half-monolayer (2×1) phase of O in triply coordinated sites on Mo(110), surface Mo atom (bonded to 2 O and 10 Mo, and to Cl of the adsorbate; 1.1 Å below the adsorbate-free surface's top heavy atom) beside intact adsorbed TiCl4, adsorption density 0.89 nm⁻² | r2SCAN ΔSCF on r2SCAN+rVV10 geometries (remark: its lab check passed, but had no case like this; partly dissociated, with a bond stretched by over 18%; at best metastable, as a reacted form is lower) | binding energy E_b of the molybdenum 3d5/2 level with respect to the Fermi energy after calibration to one experimental line 228.28 eV | ΔE_B(Mo 3d5/2) relative to the substrate line 0.38 eV | initial-state contribution to the Mo 3d5/2 core-level shift relative to the substrate peak 0.48 eV | final-state term of ΔE_B(Mo 3d5/2) relative to the substrate peak -0.10 eV